DFT results

compound & space group & system & expt. & functional & result \\
\hline
Pd$_2$GeSi & P2$_1$/m, no. 11 & - & - & PBEsol & mass per unit volume 8.566 g/cc; average nearest-neighbor distance ⟨d$_{NN}$⟩ 2.452 Å; length of lattice vector a 5.659 Å; lattice parameter b 3.467 Å; unit-cell edge length c 6.197 Å; β angle of the conventional unit cell 90.09 deg \\
Mn$_2$CoAuSb$_2$ & R3m, no. 160 & - & - & PBE & mass per unit volume 8.820 g/cc; average nearest-neighbor distance ⟨d$_{NN}$⟩ 2.541 Å; length of lattice vector a 4.291 Å; unit-cell edge length c 21.59 Å; mean distance between the gold site and the 8 closest atoms 2.755 Å \\
Mn$_3$Fe$_3$Ga$_2$C$_2$ & P$\bar{4}$m2, no. 115 & - & - & PBE & mass per unit volume 7.538 g/cc; average nearest-neighbor distance ⟨d$_{NN}$⟩ 2.050 Å; length of lattice vector a 3.786 Å; unit-cell edge length c 7.620 Å; mean distance between the manganese site and the 2 closest atoms 1.903 Å \\
MnP$_2$O$_7$ & P6$_3$/m, no. 176 & ferromagnetic (0001) planes stacked antiferromagnetically & - & PBEsol & mass per unit volume 3.086 g/cc; average nearest-neighbor distance ⟨d$_{NN}$⟩ 1.567 Å \\
Li$_2$LaNdO$_4$ & I$\bar{4}$m2, no. 119 & - & - & PBEsol & mass per unit volume 5.074 g/cc; average nearest-neighbor distance ⟨d$_{NN}$⟩ 2.308 Å; length of lattice vector a 4.544 Å; unit-cell edge length c 11.44 Å; mean distance between the lithium site and the 4 closest atoms 2.308 Å \\
YAlB$_2$N$_4$ & R3m, no. 160 & - & - & PBEsol & mass per unit volume 4.234 g/cc; average nearest-neighbor distance ⟨d$_{NN}$⟩ 1.702 Å; length of lattice vector a 2.942 Å; unit-cell edge length c 30.38 Å; mean distance between the yttrium site and the 4 closest atoms 2.127 Å \\
ZnSc$_2$GeO$_6$ & P$\bar{6}$m2, no. 187 & - & - & r2SCAN & mass per unit volume 4.732 g/cc; average nearest-neighbor distance ⟨d$_{NN}$⟩ 1.926 Å; length of lattice vector a 3.367 Å; unit-cell edge length c 11.58 Å; mean distance between the scandium site and the 6 closest atoms 2.179 Å \\
InGa$_4$AlN$_6$ & Cm, no. 8 & - & - & PBE & mass per unit volume 5.725 g/cc; average nearest-neighbor distance ⟨d$_{NN}$⟩ 1.954 Å; length of lattice vector a 5.651 Å; lattice parameter b 9.783 Å; unit-cell edge length c 5.296 Å; β angle of the conventional unit cell 90.06 deg \\
C14 TiZn$_2$ & - & - & a = 5.064, c = 8.21 Å (MgZn2 type (C14), X-ray diffraction) & PBE & mass per unit volume 6.540 g/cc; average nearest-neighbor distance ⟨d$_{NN}$⟩ 2.631 Å; length of lattice vector a 5.070 Å; unit-cell edge length c 8.148 Å; mean distance between the zinc site and the 6 closest atoms 2.535 Å \\
RbAlPBr & Cc, no. 9 & - & - & PBEsol & mass per unit volume 2.974 g/cc; average nearest-neighbor distance ⟨d$_{NN}$⟩ 2.649 Å; length of lattice vector a 7.604 Å; lattice parameter b 12.05 Å; unit-cell edge length c 5.896 Å; β angle of the conventional unit cell 112.6 deg \\
VHf$_7$Si$_8$ & Pmmm, no. 47 & - & - & r2SCAN & mass per unit volume 9.354 g/cc; average nearest-neighbor distance ⟨d$_{NN}$⟩ 2.667 Å; length of lattice vector a 3.795 Å; lattice parameter b 7.557 Å; unit-cell edge length c 9.439 Å; mean distance between the vanadium site and the 12 closest atoms 2.841 Å \\
Sr$_2$SnNbO$_6$ & P4/mmm, no. 123 & - & - & r2SCAN & mass per unit volume 5.976 g/cc; average nearest-neighbor distance ⟨d$_{NN}$⟩ 2.195 Å; length of lattice vector a 4.052 Å; unit-cell edge length c 8.173 Å; mean distance between the tin site and the 6 closest atoms 2.035 Å \\
Nb$_2$O$_5$ & Pmmn, no. 59 & - & Nb2O5 (phase not stated): density = 4.55 g/cm³ & r2SCAN & mass per unit volume 4.500 g/cc; average nearest-neighbor distance ⟨d$_{NN}$⟩ 1.857 Å; length of lattice vector a 3.821 Å; lattice parameter b 12.93 Å; unit-cell edge length c 3.970 Å; shortest interatomic distance involving Nb 1.780 Å \\
CaCdSi$_2$O$_6$ & C2/c, no. 15 & - & - & r2SCAN & mass per unit volume 4.147 g/cc; average nearest-neighbor distance ⟨d$_{NN}$⟩ 1.743 Å; length of lattice vector a 10.09 Å; lattice parameter b 9.430 Å; unit-cell edge length c 5.275 Å; β angle of the conventional unit cell 103.4 deg \\
MgO & Fm-3m & +1.5% uniaxial strain along [110] & unstrained MgO (periclase, Fm-3m): density = 3.58 g/cm³ (298 K) & PBE & mass per unit volume 3.461 g/cc; average nearest-neighbor distance ⟨d$_{NN}$⟩ 2.113 Å; minimum first-shell coordination distance d$_{min}$ of O 2.113 Å; distance from O to its farthest first-shell neighbor 2.139 Å; average lateral strain -0.257 % \\
TiPdSi$_2$ & Pmmm, no. 47 & - & - & PBEsol & mass per unit volume 6.316 g/cc; average nearest-neighbor distance ⟨d$_{NN}$⟩ 2.619 Å; length of lattice vector a 3.496 Å; lattice parameter b 3.902 Å; unit-cell edge length c 4.057 Å; mean distance between the palladium site and the 12 closest atoms 2.704 Å \\
Ta & Fm-3m & - & Ta (Im-3m): density = 16.65 g/cm³ (initial density of shock-compression samples) & PBEsol & mass per unit volume 16.49 g/cc; average nearest-neighbor distance ⟨d$_{NN}$⟩ 2.954 Å; length of lattice vector a 4.177 Å; shortest interatomic distance involving Ta 2.954 Å \\
SnTiC$_2$ & R$\bar{3}$m, no. 166 & - & - & PBEsol & mass per unit volume 6.824 g/cc; average nearest-neighbor distance ⟨d$_{NN}$⟩ 2.238 Å; length of lattice vector a 3.215 Å; unit-cell edge length c 15.55 Å; mean distance between the carbon site and the 3 closest atoms 2.211 Å \\
AgVO3 & Fd-3m & - & AgVO3 (orthorhombic): density = 5.2 g/cm³ & PBE & mass per unit volume 5.544 g/cc; average nearest-neighbor distance ⟨d$_{NN}$⟩ 2.011 Å; length of lattice vector a 9.970 Å; mean distance between the vanadium site and the 6 closest atoms 1.873 Å \\
InGa3B2P6 & P-4m2 & - & - & PBEsol & mass per unit volume 4.156 g/cc; average nearest-neighbor distance ⟨d$_{NN}$⟩ 2.211 Å; length of lattice vector a 3.627 Å; unit-cell edge length c 16.14 Å; mean distance between the boron site and the 4 closest atoms 2.096 Å \\
InGaPAs & P1, no. 1 & 58% unlike-species pairs, P1 ordering & - & PBE & mass per unit volume 4.825 g/cc; average nearest-neighbor distance ⟨d$_{NN}$⟩ 2.466 Å; length of lattice vector a 7.146 Å; lattice parameter b 7.162 Å; unit-cell edge length c 8.280 Å \\
GaSi$_{11}$ & Cm, no. 8 & - & - & PBEsol & mass per unit volume 3.443 g/cc; average nearest-neighbor distance ⟨d$_{NN}$⟩ 2.476 Å; length of lattice vector a 14.49 Å; lattice parameter b 4.879 Å; unit-cell edge length c 5.250 Å; β angle of the conventional unit cell 100.3 deg \\
V$_2$CO & P$\bar{6}$m2, no. 187 & - & - & PBE & mass per unit volume 5.907 g/cc; average nearest-neighbor distance ⟨d$_{NN}$⟩ 2.091 Å; length of lattice vector a 2.770 Å; unit-cell edge length c 5.496 Å; mean distance between the vanadium site and the 6 closest atoms 2.109 Å \\
In$_4$NPAs$_2$ & R3m, no. 160 & - & - & PBE & mass per unit volume 5.380 g/cc; average nearest-neighbor distance ⟨d$_{NN}$⟩ 2.467 Å; length of lattice vector a 4.136 Å; unit-cell edge length c 40.89 Å; d$_{avg}$ (In site to first-shell neighbours) 2.530 Å \\
LiBaScTeO$_6$ & F$\bar{4}$3m, no. 216 & - & - & PBE & mass per unit volume 5.520 g/cc; average nearest-neighbor distance ⟨d$_{NN}$⟩ 2.114 Å; length of lattice vector a 7.920 Å; mean distance between the scandium site and the 12 closest atoms 2.800 Å \\
Pt$_2$TiSi & Pmc2$_1$, no. 26 & - & - & PBE & mass per unit volume 12.46 g/cc; average nearest-neighbor distance ⟨d$_{NN}$⟩ 2.495 Å; length of lattice vector a 4.525 Å; lattice parameter b 4.929 Å; unit-cell edge length c 5.569 Å; mean distance between the titanium site and the 8 closest atoms 2.786 Å \\
vacancy-ordered double perovskite Cs$_2$SnCl$_6$ & Fm$\bar{3}$m, no. 225 & biaxial ε$_∥$ = -2%, (001) plane & - & PBE & mass per unit volume 3.276 g/cc; average nearest-neighbor distance ⟨d$_{NN}$⟩ 2.754 Å; minimum first-shell coordination distance d$_{min}$ of Cs 3.728 Å; distance from Cs to its farthest first-shell neighbor 3.798 Å; lattice strain perpendicular to the (001) planes 1.898 % \\
CsHg$_4$As$_3$ & P4/mmm, no. 123 & - & - & PBE & mass per unit volume 8.194 g/cc; average nearest-neighbor distance ⟨d$_{NN}$⟩ 2.951 Å; length of lattice vector a 4.850 Å; mean distance between the mercury site and the 4 closest atoms 2.862 Å \\
Mn6AuInC2 & P4/mmm & - & - & PBE & mass per unit volume 8.941 g/cc; average nearest-neighbor distance ⟨d$_{NN}$⟩ 2.133 Å; length of lattice vector a 3.973 Å; unit-cell edge length c 7.829 Å; mean distance between the indium site and the 12 closest atoms 2.787 Å \\
La$_2$YSc$_3$O$_9$ & P4/mmm, no. 123 & - & - & r2SCAN & mass per unit volume 5.471 g/cc; average nearest-neighbor distance ⟨d$_{NN}$⟩ 2.172 Å; length of lattice vector a 4.027 Å; unit-cell edge length c 12.08 Å; mean distance between the scandium site and the 6 closest atoms 2.014 Å \\
InGaSb$_2$ & Pmmn, no. 59 & under 4 GPa pressure & - & PBEsol & mass per unit volume 7.424 g/cc; average nearest-neighbor distance ⟨d$_{NN}$⟩ 2.829 Å; minimum first-shell coordination distance d$_{min}$ of In 2.865 Å; distance from In to its farthest first-shell neighbor 3.054 Å; volume change -19.96 % \\
CuZr & Cm, no. 8 & - & CuZr (amorphous): density = 7.404 g/cm³ & PBEsol & mass per unit volume 7.608 g/cc; average nearest-neighbor distance ⟨d$_{NN}$⟩ 2.618 Å; length of lattice vector a 6.399 Å; lattice parameter b 8.158 Å; unit-cell edge length c 5.387 Å; β angle of the conventional unit cell 106.0 deg \\